Q: What does HSE06 give for Sr4W3O13 (P-1)?
A: The net moment is 0.00 μB per atom.

Q: What does r²SCAN+rVV10 give for orthorhombic AcVO4 (Pnma)?
A: The net moment is 0.00 μB per atom.

Task: estimate the r2SCAN result for hexagonal Ta3Se4 (P63/m).
Answer: net moment 0.00 μB per atom

Task: estimate the r2SCAN result for La4Ni3O12 (R-3).
Answer: net moment 0.00 μB per atom

Q: What does r2SCAN give for Co5Pd10B (I4)?
A: The net moment is 0.79 μB per atom.

Q: What does HSEsol give for tetragonal Ca3Al2O5F2 (I4/mmm)?
A: The net moment is 0.00 μB per atom.

Task: estimate the PBEsol result for orthorhombic Mg3In2Si3O12 (Pnma).
Answer: net moment 0.00 μB per atom

Task: estimate the r²SCAN+rVV10 result for trigonal BaCHF2 (P-3).
Answer: net moment 0.00 μB per atom

Task: estimate the r²SCAN+rVV10 result for monoclinic LaYO2(CN2) (P2/m).
Answer: net moment 0.00 μB per atom

Task: estimate the r2SCAN result for tetragonal MnTi4O10 (I41/a).
Answer: net moment 0.00 μB per atom

Task: estimate the r2SCAN result for triclinic NaSr2Y(CN2)4 (P-1).
Answer: net moment 0.00 μB per atom

Q: What does HSE06 give for tetragonal CuPS3 (P42/mnm)?
A: The net moment is 0.00 μB per atom.